Simulation summary

Task: estimate the r2SCAN result for ZnCo$_2$Hf in #123.
Answer: electric field gradient (EFG) V$_{zz}$ at hafnium nuclei 4.61 ×10²¹ V/m², electric field gradient asymmetry η at the hafnium nucleus 0.00, magnitude of the Hf quadrupole coupling constant 376 MHz, highest Hf NQR frequency 80.5 MHz, electric field gradient (EFG) V$_{zz}$ at cobalt nuclei -2.67 ×10²¹ V/m² and electric field gradient asymmetry η at the cobalt nucleus 0.31